formula  symmetry  case  theory  remark  γ_surf [J m-2]  experiment
monoclinic Nb8Mn12Be3Zn  P2/m  (010)-oriented surface, non-spin-polarized  DFT (PBEsol)  -  3.07  -
tetragonal ThMn4C4  I4/m  (370)-oriented surface  r2SCAN meta-GGA  -  1.66  -
monoclinic KMo3O8  C2/c  (001)-oriented surface  r²SCAN+U  -  0.24  -
tetragonal RbLi(NO3)2  P-4m2  (112)-oriented surface  r2SCAN meta-GGA  perhaps lowered by a distortion  0.07  -
cubic Mn3Ni24Ge5  Pm-3m  (110)-oriented surface  r2SCAN meta-GGA  -  2.17  -
Mn3PdF8  R-3  (12-32) surface  r2SCAN meta-GGA  may be polar  0.68  -
tetragonal Mg4Ni2GeO8  I4/mmm  (114)-oriented surface  r2SCAN meta-GGA  -  1.70  -
triclinic KV3Te3  P-1  (010)-oriented surface  r²SCAN+rVV10  -  0.27  -
Sr2HfS3  P63/mmc  (10-11) surface  r²SCAN+rVV10  may be polar  0.88  -
tetragonal BeThN2  I-42d  (301)-oriented surface  r2SCAN meta-GGA  -  0.20  -
VFe  I4/mcm  (001) surface  DFT (PBEsol)  perhaps lowered by a distortion  2.57  -
Fr2Te  Fm-3m  (110) surface  r²SCAN+rVV10  -  0.22  -
Tl2Sb2SeS3  P-1  (100) surface  r²SCAN+rVV10  -  0.20  -
orthorhombic V2P  Amm2  (171)-oriented surface  r2SCAN meta-GGA  -  1.93  -
orthorhombic Cs3CaInSn3  Pnma  (001)-oriented surface  r2SCAN meta-GGA  -  0.17  -
hcp Fe  -  (10-11)-oriented surface  r2SCAN meta-GGA  perhaps lowered by a distortion  1.56  Fe (δ, Im-3m): mean surface energy 1.91 J/m² (at melting point, in argon, zero creep)
Mg2Si2AsP3  C2  (201) surface  r2SCAN meta-GGA  -  0.95  -
hexagonal FeNi3  P6_3/mmc  (0001)-oriented surface  r2SCAN meta-GGA  -  2.24  -
orthorhombic Pr3Ni4As4  Immm  (001)-oriented surface, non-spin-polarized  r2SCAN meta-GGA  -  1.08  -
hexagonal PaOs3B  P6_3/mmc  (10-12)-oriented surface  r2SCAN meta-GGA  -  2.51  -
cubic CaMgCu4  F-43m  (210)-oriented surface  r2SCAN meta-GGA  -  1.20  -
MnAl12  Im-3  (321) surface  r2SCAN meta-GGA  -  1.26  -
cubic Na3SbSe4  -  (100)-oriented surface  r²SCAN+rVV10  -  0.34  -
triclinic Cs10CrAs14O4I2  P1  (1-10)-oriented surface, non-spin-polarized  r²SCAN+rVV10  -  0.19  -
BaCdO2  P4/mmm  (102) surface  r2SCAN meta-GGA  -  0.62  -
tetragonal TlCu2AsS4  I-42m  (110)-oriented surface  r²SCAN+rVV10  -  0.28  -
tetragonal Ti7Mn8Sn5  I4/m  (110)-oriented surface  r2SCAN meta-GGA  -  1.70  -
rhombohedral Sr3NiPd8  R3m  (10-11)-oriented surface  DFT (PBEsol)  -  1.26  -
Co7H  R-3m  (0001) surface  r2SCAN meta-GGA  -  1.11  -
hexagonal KBa2RuNb2O9  P6_3/mmc  (10-13)-oriented surface  r2SCAN meta-GGA  perhaps lowered by a distortion  1.17  -
orthorhombic Sr2Cu2O5  Pbam  (101)-oriented surface  r2SCAN meta-GGA  perhaps lowered by a distortion  1.09  -
monoclinic Pb2ScOsO6  C2/m  (110)-oriented surface  r2SCAN meta-GGA  -  1.19  -